Calculated properties

| Compound | Symmetry | System | Functional | Remark | Resistivity at 300 K [μΩ cm] | measured |
|---|---|---|---|---|---|---|
| Pt3In2Cu | P-3m1 | on the lattice of Pt3Ag2Cu | DFT (r2SCAN) | - | 11.2 | - |
| rock-salt titanium mononitride | Fm-3m | shear strain of +2.4% between the [001] and [110] directions | DFT-PBEsol | - | 14.1 | unstrained TiN (Fm-3m): resistivity 21.7 μΩ cm (bulk) |
| PdPt3 | I4/mmm | - | DFT-PBEsol | - | 11.0 | - |
| LaCaAuAg | F-43m | using the SrCaAuAg cell parameters | DFT-PBEsol | - | 27.4 | - |
| Ti3Ir | Cmcm | - | DFT-PBEsol | - | 32.2 | - |
| Sr2CuGe | Amm2 | - | DFT (r2SCAN) | - | 55.6 | - |
| La2Al2Se | R-3m | - | DFT-PBEsol | - | 42.1 | - |
| Zr2ZnAl3 | R-3m | - | DFT (r2SCAN) | - | 21.5 | - |
| Sc3Ir2In | P4/mmm | - | DFT-PBEsol | - | 19.9 | - |
| TaPt | R-3m | - | DFT (r2SCAN) | - | 11.3 | - |
| Pt3Ag2 | P-3m1 | - | DFT (r2SCAN) | - | 9.1 | - |
| Mo4W3Al | Pmmm | using the Ta4W3Al cell parameters | DFT (r2SCAN) | - | 43.7 | - |
| Ti4HfRu | P4/mmm | - | DFT-PBEsol | - | 39.5 | - |
| BaSrAlGe | Amm2 | - | DFT (r2SCAN) | doubtful | 92.6 | - |
| TaRhZn2 | P4mm | - | DFT (r2SCAN) | - | 45.8 | - |
| HfCoGa5 | P4/mmm | - | DFT (r2SCAN) | - | 16.2 | - |
| Sc3AlC | Cmmm | on the lattice of Sc3AlO | DFT (r2SCAN) | doubtful | 89.9 | - |
| V3Pd2 | I4/mmm | - | DFT (r2SCAN) | - | 22.2 | - |
| La2AlSi2 | Immm | on the lattice of La2InSi2 | DFT-PBEsol | - | 77.0 | - |
| BaCo2GeP | I4mm | - | DFT-PBEsol | - | 25.6 | - |
| fcc copper | - | -1% [001] uniaxial strain | DFT (r2SCAN) | - | 1.7 | unstrained Cu (fcc, Fm-3m): resistivity 1.7 μΩ cm (bulk) |
| Rh3Pt | I4/mmm | - | DFT (r2SCAN) | - | 6.3 | - |
| BaRhAs2 | R-3m | - | DFT (r2SCAN) | - | 38.7 | - |
| BaPdSiGe2 | I4mm | - | DFT (r2SCAN) | - | 21.3 | - |